Within r2SCAN+rVV10, Cs2PbI4 (space group I4/mmm) is found to have a net magnetization of 0.00 Bohr magnetons per atom.
Within DFT (r2SCAN), NaBeP (space group P4/nmm) is found to have a net magnetization of 0.00 Bohr magnetons per atom.